First-principles data

[SCAN] AsO12P2Y3 (C222) (remark: doubtful: it includes the strain energy of another functional's geometry): mixing energy relative to YPO4 and YAsO4 in the P6222 structure = 1.635 meV/atom